{"formula": "Ca23ZnSn4O32", "sg": "#65", "xc": "r2SCANh", "electronic contribution to the dielectric constant": 3.24, "lowest optical phonon frequency at Γ [cm⁻¹]": 26, "max. Gamma-point phonon frequency (incl. LO/TO splitting) [cm⁻¹]": 598}
{"formula": "SrMg2O3", "sg": "#71", "xc": "r2SCAN", "electronic contribution to the dielectric constant": 3.27, "lowest optical phonon frequency at Γ [cm⁻¹]": 113, "max. Gamma-point phonon frequency (incl. LO/TO splitting) [cm⁻¹]": 679}
{"formula": "CaMn2O4", "sg": "Pbcm", "xc": "HSE06, on the structure from r2SCAN", "electronic contribution to the dielectric constant": 4.78}
{"formula": "PbMg7Hg8O16", "sg": "#12", "xc": "r2SCANh", "electronic contribution to the dielectric constant": 4.84, "lowest optical phonon frequency at Γ [cm⁻¹]": 31, "max. Gamma-point phonon frequency (incl. LO/TO splitting) [cm⁻¹]": 743}
{"formula": "SnGe2O6", "sg": "#15", "xc": "r2SCAN", "electronic contribution to the dielectric constant": 3.29, "lowest optical phonon frequency at Γ [cm⁻¹]": 73, "max. Gamma-point phonon frequency (incl. LO/TO splitting) [cm⁻¹]": 1005}
{"formula": "double perovskite LiBa2ReO6", "sg": "#225", "xc": "r2SCAN", "electronic contribution to the dielectric constant": 4.31, "lowest optical phonon frequency at Γ [cm⁻¹]": 114, "max. Gamma-point phonon frequency (incl. LO/TO splitting) [cm⁻¹]": 810}
{"formula": "La2MgTiO6", "sg": "P21/c", "xc": "r2SCAN+U", "electronic contribution to the dielectric constant": 4.76, "lowest optical phonon frequency at Γ [cm⁻¹]": 86, "max. Gamma-point phonon frequency (incl. LO/TO splitting) [cm⁻¹]": 710}
{"formula": "HfMo2O8", "sg": "#12", "xc": "r2SCAN", "electronic contribution to the dielectric constant": 4.11}
{"formula": "ZrSnO3", "sg": "#55", "xc": "HSE06", "electronic contribution to the dielectric constant": 5.25, "lowest optical phonon frequency at Γ [cm⁻¹]": 46, "max. Gamma-point phonon frequency (incl. LO/TO splitting) [cm⁻¹]": 793}
{"formula": "MnZr(BO3)2", "sg": "#148", "xc": "HSE06, on the structure from r2SCAN+U", "electronic contribution to the dielectric constant": 3.48}
{"formula": "La3YO6", "sg": "#148", "xc": "HSE06", "electronic contribution to the dielectric constant": 3.70, "lowest optical phonon frequency at Γ [cm⁻¹]": 77, "max. Gamma-point phonon frequency (incl. LO/TO splitting) [cm⁻¹]": 573}
{"formula": "scheelite SrWO4", "sg": "#88", "xc": "r2SCAN+U", "electronic contribution to the dielectric constant": 3.34, "lowest optical phonon frequency at Γ [cm⁻¹]": 75, "max. Gamma-point phonon frequency (incl. LO/TO splitting) [cm⁻¹]": 932}